compound & space group & method & remark & result \\
\hline
ZnMgNa2B2N4 & No. 21 & GGA-PBEsol & doubtful: the cell and its end members may not have kept one structure & energy of mixing ΔE_mix (reference states: NaMgBN2 and NaZnBN2, both in space group I-4m2) 0.326 meV atom⁻¹ \\
ScPO4 & No. 65 & GGA-PBEsol & without LO-TO splitting & highest Γ-point phonon frequency 862 cm⁻¹ \\